compound & symmetry & theory & remark & E_f [eV atom⁻¹] \\
\hline
monoclinic MgMn5SSe5 & #8 & PBEsol & not the ground state & -0.43 \\
orthorhombic tantalum tungsten titanium carbide (Ta2WTiC4) & #65 & PBEsol & - & -0.60 \\
trigonal intermetallic Mg6Ir2Rh & #164 & SCAN+rVV10 & - & -0.41 \\
triclinic Ca2As3PN8 & #1 & PBEsol & - & -0.29 \\
rhombohedral ordered Sn0.25Ge0.375Si0.375 & #160 & r²SCAN & - & 0.11 \\
monoclinic SrCaPb2TeSeS2 & #6 & LDA & doubtful: it includes the strain energy of another functional's geometry & -1.25 \\
orthorhombic Sc2Se2Te & #71 & LDA & - & -1.61 \\
tetragonal intermetallic ZrAg2Au & #139 & r²SCAN & - & -0.16 \\